{"formula": "monolayer of MoS2, then modified (S replaced by 2 O: 2.9 per nm²)", "case": "recoil ejection of O from the surface, outermost O atom with 1 O-Mo bond to the surface, recoil along the outward surface normal, 1.40 nm² cell, 0 K", "xc": "r2SCAN molecular dynamics", "remark": "not checked against measurements", "outward kinetic energy left to the O once it has escaped (estimated after a recoil of 7.327 eV) [eV]": 0.19, "outward kinetic energy left to the O once it has escaped (estimated after a recoil of 9.142 eV) [eV]": 2.29}